Simulation summary

PET-OMAD-S (machine-learned potential) predicts that KLiTlAs (R3m) has a K0 of 21 GPa.
r2SCAN+rVV10 predicts that TaW3Se5Te3 (P3m1) has a DOS near EF (about ±0.4 eV) of 0.453 states/eV per atom.
QSGW predicts that Mg2HgSe2Te (Cm) has a computed energy band gap of 2.76 eV.
r²SCAN predicts that FePt2Mn6 (C2/m) (remark: not the ground state) has a DOS near EF (about ±0.2 eV) of 0.555 states/eV per atom, a spin polarization near EF of -40.78 % and a largest single-site spin moment (m_max) of 4.002 μ_B.